Computed values

compound & space group & functional & result \\
\hline
ReWAlO8 & P3m1, #156 & r2SCAN+rVV10 & nearest neighbours (Re–O) 1.70 Å; nearest neighbours (W–O) 1.74 Å; nearest neighbours (Al–O) 1.81 Å \\
TcCe3I3 & P21/m, #11 & r2SCAN+rVV10 & states at Fermi level with spin-orbit coupling 0.69 per eV per atom \\
Ga3IrBa4 & Pmm2, #25 & r²SCAN & states at Fermi level with spin-orbit coupling 0.78 per eV per atom \\
AuPd5Y2 & I4/mmm, #139 & r²SCAN & resistivity times mean free path along worst axis 23.6 ×10⁻¹⁶ Ω m² \\
Fe2OF3 & Amm2 & r2SCAN+U & electrons per atom (filled shells, Fe 3d) 5.9; band centre from the valence band top (filled shells, Fe 3d) -5.27 eV; electrons per atom (filled shells, O 2p) 5.2; band centre from the valence band top (filled shells, O 2p) -3.86 eV; electrons per atom (filled shells, F 2p) 5.7; band centre from the valence band top (filled shells, F 2p) -5.82 eV \\
Zn3Ni2Ca & P6/mmm, #191 & r²SCAN & formation energy -0.31 eV/atom \\
AuAg3 & Pmmm, #47 & r²SCAN & unscreened plasma energy of free electrons 8.47 eV; least unscreened plasma energy over polarisations 8.10 eV; plasmonic quality −ε1/ε2 at 633 nm 7.5; sunlight absorbed by an opaque piece 12 %; daylight through a 10 nm film 60 %; width of hyperbolic range 0.00 eV \\
SnCa3I2 & Immm, #71 & r2SCAN+rVV10 & electron density of states mass 0.44 m_e; effective density of conduction states at 300 K 7.2e+18 per cm³; distance to the next conduction band 0.64 eV; hole mass 0.44 m_e; hole density of states mass 0.67 m_e; effective density of valence states at 300 K 1.4e+19 per cm³ \\
Ca2FeZnN & P4/mmm & r²SCAN & nearest neighbours (Fe–N) 1.84 Å; nearest neighbours (Ca–N) 2.51 Å; nearest neighbours (Ca–Zn) 3.11 Å \\
ScFeO2Cl2 & Pmm2, #25 & r2SCAN+U+rVV10 & electrons per atom (filled shells, Fe 3d) 5.7; band centre from the valence band top (filled shells, Fe 3d) -5.59 eV; electrons per atom (filled shells, Sc 3d) 1.2; band centre from the valence band top (filled shells, Sc 3d) -2.53 eV; electrons per atom (filled shells, O 2p) 5.1; band centre from the valence band top (filled shells, O 2p) -2.47 eV \\
PdLa2LiO6 & P21/c, #14 & r²SCAN & theoretical band gap 0.00 eV \\
Pt3MnLa2Si4 & P-4m2, #115 & r²SCAN & elastic constant (C11) 220 GPa; elastic constant (C12) 68.7 GPa; elastic constant (C13) 104 GPa; elastic constant (C33) 206 GPa; elastic constant (C44) 80.7 GPa; elastic constant (C66) 48.5 GPa \\
Rh2Mg & P63/mmc, #194 & r²SCAN & colour CIELAB (L*) 81; colour CIELAB (a*) 3; colour CIELAB (b*) -2; colour CIELAB (C*) 4 \\
KRb2AsO4 & I-42m, #121 & r²SCAN & energy above hull 86 meV/atom; cohesive energy 3.85 eV/atom; density 3.52 g/cm³ \\
Ni5Li3OF11 & P1, #1 & r2SCAN+U & field gradient Vzz (O) -6.58 ×10²¹ V/m²; field gradient's asymmetry (O) 0.48; quadrupole coupling size (O) 4.07 MHz; highest NQR line (O) 1.17 MHz \\
YPbRbO3 & P21/m, #11 & r2SCAN+rVV10 shifted to the HSE06 gap & onset of direct absorption at 1 per μm 4.09 eV; theoretical onset above band gap 0.15 eV; onset of direct absorption at 10 per μm 4.53 eV; direct absorption at 589 nm 0.00 per μm; efficiency of an ideal solar cell 0.5 μm thick by direct absorption 0.0 % \\